formula  case  theory  remark  adsorption energy of the unreacted molecule (negative = exothermic) [eV]
OH-terminated a-SiO2, 4.1 OH/nm²  etch step (*O)2SiF(OH) + HCl(g) → (*O)2SiClF + H2O(g) (HCl replacing OH), bonded neighbors of one Si in the initial state: F (1.59 Å), O (1.59 Å), O (1.61 Å), O (1.63 Å), lateral cell area 1.45 nm²  HSE06-D3(BJ)//r2SCAN+rVV10  not checked against measurements; one patch of a glass that a learned potential made; one site of one small amorphous model; the reference surface relaxed to a lower form; the surface is metastable, as it has a lower form  -0.49